formula  space group  functional  remark  volume [Å^3/atom]
OsLiCs2C6N6  Fm-3m  MS1  -  19.6
Ni4Pd3Pt  I4/mmm  HSE06  doubtful  13.6
Cu2AgIr  P2/m  PBEsol  -  13.5
SrAg4Sn  F-43m  AM05  -  20.9